{"compound": "gas-phase dissociation Ru(CO)4(NCMe)⁺ → Ru(CO)3(NCMe) + CO⁺", "system": "NCMe: acetonitrile", "method": "ωB97M-V//ωB97X-D3(BJ)", "remark": "not checked against measurements", "E_diss at 0 K [eV]": 8.90}
{"compound": "clean molybdenum (110) surface", "system": "reaction MoOCl4 → MoOCl3* + Cl* at a full inhibitor layer of acetylacetone (enol) (bound by Hacac → C5H7O2* + ½ H2; 3.3 per nm²), 1.54 nm² surface unit cell, gas-phase pressure of 10 Pa", "method": "transition-state theory on r2SCAN+rVV10", "remark": "not checked against measurements; a product has no bond to the surface, and might desorb; an unconfirmed saddle; each molecule is taken to wait as the bound ion; with estimated vibrations", "log10 of the backward rate constant (s⁻¹) at 400 °C": 7.6}
{"compound": "beta-Si3N4", "space_group": "P63/m", "system": "interstitial Pt, in its lowest form at each charge", "method": "DFT-r2SCAN", "remark": "the supercell may bias an open shell's anisotropy; not checked against measurements", "min eig(Pij), elastic dipole tensor, q = +1, EF − E_VBM = 0 (positive for expansion) [eV]": 0.3, "second-largest principal value of the elastic dipole tensor Pij at q = +1 with the Fermi level at the valence band edge (positive sign for expansion) [eV]": 4.3, "P1 in the +1 charge state for EF = Ev (elastic dipole principal values ordered P1 ≥ P2 ≥ P3, positive for dilatation of the crystal) [eV]": 13.2}
{"compound": "AlN", "space_group": "P63mc, #186", "system": "ordered alloy with C substituting for 1 of 8 N atoms, wurtzite structure, neutral Al8N7C cell of symmetry Cm", "method": "DFT-PBEsol", "average lattice parameter a referred to the host unit cell [Å]": 3.126, "average lattice parameter c referred to the host unit cell [Å]": 5.065}
{"compound": "bare W(110)", "system": "reaction HfCp(NMe2)3 → C11H22HfN3* + H* (by C-H scission; HfCp(NMe2)3 = (cyclopentadienyl)tris(dimethylamido)hafnium) at a full inhibitor layer of butylphosphonic acid (bound by BuPO3H2 → PC4H10O3* + ½ H2; 5.4 per nm²), less one molecule per cell,, 1.48 nm² cell", "method": "rev-vdW-DF2//r2SCAN+rVV10", "remark": "not checked against measurements; from a constrained structure, not a true saddle; the reference layer relaxed to a lower form", "transition-state energy relative to the separated reactants [eV]": 5.77, "energy barrier with respect to the adsorbed state [eV]": 6.27, "change in transition-state energy due to the inhibitor (inhibited − uninhibited, most favorable site on each) [eV]": 8.44}
{"compound": "zinc blende GeSi", "system": "Al substituting for Ge", "method": "r2SCAN with HSE06 band edges", "remark": "this method missed its lab check", "most positive thermodynamically stable charge state [e]": 0.00, "lowest stable charge state q [e]": -1}
{"compound": "Cl-for-Al substitution at the Σ11 (113) symmetric [1-10] tilt GB in Al3Sc (L1_2)", "system": "one impurity atom per 1.11 nm²", "method": "DFT-r2SCAN", "remark": "not checked against measurements", "solute-induced change in the work of separation per solute atom in the Rice-Wang model, solute staying where cleavage leaves it (negative = embrittling) [eV]": -2.30, "change in work of separation per unit area (solute left in its as-cleaved position) [J m-2]": -0.33, "surface segregation energy from a substitutional site in bulk Al3Sc, solute left at its as-cleaved site (negative if bound) [eV]": -3.83}
{"compound": "oxygen vacancy in 3:2:1 amorphous In-Ga-Zn oxide (In:Ga:Zn cation ratio)", "system": "simulation cell of 174 atoms, sample ID 2", "method": "HSE06 (relaxed in HSE06)", "remark": "a learned potential made the glass; not checked against measurements; the highest saddle's energy is only estimated; corrected for the glass's own relaxation", "activation energy for long-range migration out of the deepest trap site, charge +2 [eV]": 1.45}